Computed values

- α-AlF3(01-12) plus one AlF3 unit, reaction Al* + F* + HBr(g) → AlBr* + HF(g) at the added Al atom (originally bonded to 5 F), 1.92 nm² supercell: rev-vdW-DF2//r2SCAN+rVV10 (remark: not checked against measurements) reaction energy ΔE for taking up the ligand 0.36 eV
- HfF4 surface with (100) orientation, reaction Hf(NMe2)* + F* + HNMe2(g) → Hf(NMe2)2* + HF(g) at a top Hf atom (originally bonded to 6 F), 1.52 nm² supercell: rev-vdW-DF2//r2SCAN+rVV10 (remark: not checked against measurements; a state may be metastable) reaction energy ΔE for taking up the ligand 1.00 eV
- F-terminated α-Al2O3(0001) (10.2 F/nm²), reaction Al(C2H5)* + F* + Zn(C2H5)2(g) → Al(C2H5)2* + ZnF(C2H5)(g) at a top Al atom (originally bonded to 3 F and 3 O), rebuilt surface structure, A_cell = 1.37 nm²: r2SCAN+rVV10 (remark: not checked against measurements; a state may be metastable; the starting site has a lower form; the surface has many rebuilt forms, and lower ones may exist) reaction energy ΔE for taking up the ligand 1.75 eV
- chlorinated monoclinic HfO2(-111), with 9.2 Cl per nm², reaction HfI2* + Cl* + HI(g) → HfI3* + HCl(g) at a top Hf atom (originally bonded to 4 O and 3 Cl), 1.31 nm² cell: rev-vdW-DF2//r2SCAN+rVV10 (remark: not checked against measurements; includes the strain of a crowded layer; may include a rearrangement of the surface) reaction energy ΔE for taking up the ligand 0.05 eV
- fluorinated monoclinic ZrO2(-111) surface at a F coverage of 18.0 nm⁻², reaction Zr(C2H5)2* + F* + Zn(C2H5)2(g) → Zr(C2H5)3* + ZnF(C2H5)(g) at a top Zr atom (originally bonded to already come out onto the surface, 6.4 Å from its site, and has 6 F), rebuilt surface structure, A_cell = 1.33 nm²: RPBE//r2SCAN+rVV10 (remark: not checked against measurements; includes a rearrangement of the surface; the surface has many rebuilt forms, and lower ones may exist; the surface is metastable, as it has a lower form) reaction energy ΔE for taking up the ligand 1.04 eV